Simulation summary

r2SCAN+D4 predicts that ordered CuIn0.5Ga0.5Se2 [I-4] has an average high-frequency dielectric constant of 7.024 and a mean long-wavelength refractive index of 2.650. GGA-PBEsol predicts that NaCrTiS4 [Cm] (at 2.5 GPa) has an average volume per atom of 19 Å^3/atom. GGA-PBEsol gives hexagonal perovskite barium nickel trioxide ((10-10) plane strained biaxially by +1.5%, remaining dimensions unchanged) (remark: without LO-TO splitting) a highest-frequency Γ mode without LO–TO splitting of 623 cm-1. HSE predicts that TaRu5Si4 [P4/mmm] (+1.5% biaxial strain in the (110) plane, other dimensions held) has a computed electronic band gap of 0.0 eV. PET-OMat-S (machine-learned potential) gives ordered W0.75Mo0.25N [P3m1] a B_0 of 288 GPa. r²SCAN predicts that Cu4TiTe4 [I-42m] has a largest normal-mode wavenumber at the simulation cell's Brillouin-zone center of 280.9 cm-1. LDA gives SiSe2F5 [C2/m] an average volume per atom of 15 Å^3/atom. B3PW91 gives K2Ag2ThS4 [C2/m] (uniaxially strained by +1.6% along [100], zero transverse strain) a computed smallest direct gap of 2.841 eV. BEEF-vdW gives LiPdH [P4/mmm] a product of resistivity and electron mean free path along the c direction of 15.26 10⁻¹⁶ Ω m². HSE predicts that Sc6Sn2SiTe3 [C2/m] has a N(E) within ~0.4 eV of E_F of 0.163 states/eV per atom. HSE06+D3(BJ) predicts that SnPtS2Te2 [P2/m] (-1.2% uniaxial strain parallel to [100]) has a lowest zone-center optical phonon frequency (negative if imaginary) of 83.76 cm-1. PET-OMat-S (machine-learned potential) predicts that half-Heusler MnCoTe (-3% uniaxial strain parallel to [111]) (remark: without LO-TO splitting) has a highest-frequency Γ mode without LO–TO splitting of 249 cm-1. AFQMC predicts that CdInPSe [R3m] has an E_coh of 2.994 eV/atom. PET-OMAD-S (machine-learned potential) gives ordered Ga0.6Al0.4As0.2Sb0.8 [R3m] a lowest zone-center optical phonon frequency (negative if imaginary) of 33.00 cm-1. r²SCAN predicts that TiAuZn4 [P6/mmm] (lattice parameters set to ZrAuZn4 values) has a phonon-limited basal-plane resistivity at room temperature of 38.30 μΩ cm, a phonon contribution to the c-axis resistivity at room temperature of 23.61 μΩ cm, a λ_e-ph of 0.566 and an electron mean free path (EMFP) at room temperature of 4.067 nm. r²SCAN gives RbF2 [I4/mmm] (on the lattice of CsF2) a computed electronic band gap of 0.0 eV. HSE gives Mg3Zn2Se2Te3 [R3m] (+3% biaxial strain in the (10-10) plane) a computed smallest direct gap of 1.601 eV. r²SCAN gives CrAu5 [P2/m] (remark: not the ground state) an average distance from the Cr site to its 12 nearest neighbors of 2.880 angstrom. r²SCAN gives SnZn3SSe3 [Pmm2] a harmonic average of the effective mass of holes over crystal directions of 0.793 m₀. TASK predicts that Rb3SeO4F [P-43m] (remark: doubtful) has a harmonic average of the effective mass of holes over crystal directions of 4.631 m₀. SevenNet-l3i5 (machine-learned potential) predicts that MgScCu4 [F-43m] has a Hill-averaged shear modulus G_H of 35.00 GPa, a Young's modulus E in the Hill approximation of 94.68 GPa, a C11 of 139.8 GPa, a C12 of 90.63 GPa, a C44 of 44.35 GPa and a ν_VRH of 0.352. HSE predicts that TaCuGe2 [P4/nmm] (remark: without LO-TO splitting) has a highest-frequency Γ mode without LO–TO splitting of 246 cm-1. rSCAN gives MnIn2 [P4/mmm] (remark: doubtful: it includes the strain energy of another functional's geometry) a formation energy from the elements of 0.0 eV/atom. optB88-vdW predicts that ZrSiC2 [Pmn21] (remark: doubtful: it includes the strain energy of another functional's geometry) has a formation energy from the elements of -0.2 eV/atom. GGA-PBEsol gives NbVMoO8 [Cm] (remark: doubtful: the cell and its end members may not have kept one structure) an energy of mixing ΔE_mix (reference states: V2MoO8 and Nb2MoO8, both in space group Cm) of 7.272 meV per atom. SevenNet-0 (machine-learned potential) predicts that LaLiSTe [R-3m] (biaxial ε_∥ = +0.75%, (10-10) plane) (remark: without LO-TO splitting) has a highest-frequency Γ mode without LO–TO splitting of 271 cm-1. r²SCAN gives LuGaCO [R-3m] a CBM effective mass of 0.51 m₀. GAM predicts that chalcopyrite MgSiN2 [I-42d] has an average volume per atom of 11 Å^3/atom. GGA-PBEsol gives ordered LiMg0.5Cd0.5N [R3m] (remark: without LO-TO splitting) a highest-frequency Γ mode without LO–TO splitting of 526 cm-1. SG4 predicts that Ge7STe6 [R-3m] has a computed electronic band gap of 0.3 eV. SCAN gives La3InS [Pm-3m] a formation energy from the elements of -1.1 eV/atom. r²SCAN predicts that ordered Cd0.75Hg0.25Te [R3m] has a lowest zone-center optical phonon frequency (negative if imaginary) of 19.65 cm-1 and a 300 K lattice thermal conductivity (LTC) transverse to the c axis of 1.986 W m-1 K-1.